Calculated properties

| compound | system | functional | kinetic energy of the SiO along the normal (at 88.03 fs) [eV] | kinetic energy of the SiO along the normal (at 106.03 fs) [eV] | kinetic energy of the SiO along the normal (at 125.53 fs) [eV] | kinetic energy of the SiO along the normal (at 148.03 fs) [eV] | kinetic energy of the SiO along the normal (at 172.03 fs) [eV] |
|---|---|---|---|---|---|---|---|
| Si0.5Ge0.5(100)-(2×1) with one H per dimer atom plus 6.5 additional O per nm² | recoil ejection of SiO from the surface, kick along the outward normal to the group SiO as a whole with ligands that it shared with its neighbours, which has 2 Si-Si, 1 Si-Ge and 1 O-Si bonds to the surface and whose Si lies 3.56 Å below the highest atom, 1.22 nm² cell at 0 K, one trajectory after a recoil of 11.18 eV | r²SCAN molecular dynamics | 1.95 | 1.56 | 1.23 | 1.07 | 1.04 |